Within HSE06-D3(BJ)//r²SCAN+rVV10, the etch step (*N)2(*NH)Si(NH2) + HI(g) → (*N)2(*NH)SiI + NH3(g) (HI replacing NH2) on β-phase Si₃N₄(0001) with mixed surface termination, 6.0 NH₂ plus 6.0 NH per nm² (A = 1.50 nm² per surface cell) (remark: not checked against measurements; a proton is already shared or passed in the adsorbed state) is found to have an adsorption energy before reaction (negative if bound) of -1.38 eV.
Within HSE06 on r²SCAN geometries, an O atom (bonded to 3 Ga; 3.06 Å from the defect) at interstitial H (charge -1; as a hydroxyl; nearest metals Ga at 2.5 Å, In at 2.7 Å, Ga at 2.8 Å, Ga at 3.0 Å and In at 3.1 Å) in amorphous In-Ga-O with In:Ga = 1:2 (remark: such values missed their lab check; a learned potential made the glass; metals trap two of the electrons, and in HSE06 such forms are almost never as stable as charge +1) is found to have a quadrupole coupling C_Q of ¹⁷O of 5.66 MHz.
A nearest-neighbor Fᵢ–Nb_Hf pair in baddeleyite-type HfO₂ (charge +1, spin 1/2, about C1 symmetry, nucleus: Hf with 7 O at 2.04 to 2.24 Å, 4.23 Å from the atom with the most spin) was studied in DD-PBE0 on HSE06 geometries, where its net spin on the atom (in its Voronoi cell) equals 0.005 electrons.
An O atom (bonded to 3 Ga; 2.90 Å from the defect) at an O vacancy holding one H (charge -1; as H on metal; the missing O was bonded to 3 Ga; nearest metals Ga at 2.0 Å, Ga at 2.0 Å, Ga at 2.6 Å, Ga at 2.7 Å and Ga at 3.0 Å) in amorphous Ga2O3 was studied in LAK on r²SCAN geometries (remark: such values missed their lab check; a learned potential made the glass; metals trap two of the electrons), where its quadrupole coupling C_Q of ¹⁷O equals 3.88 MHz.